First-principles data

rhombohedral WS2 / r²SCAN+D4 / CBM effective mass: 0.59 m0
scheelite-type KTcO4 (space group I41/a) / r²SCAN / static εr: 5
RuOsB2 (space group Imm2) / r²SCAN / D_calc: 12.74 g/cm3 / signed distance to the hull of all other phases (positive above): -6 meV atom⁻¹ / cohesive energy: 6.98 eV per atom / density of states at the Fermi level: 0.24 per eV per atom
beta-PbO (space group Pbcm) / r²SCAN+rVV10 (remark: without LO-TO splitting) / top zone-centre optical mode: 443 1/cm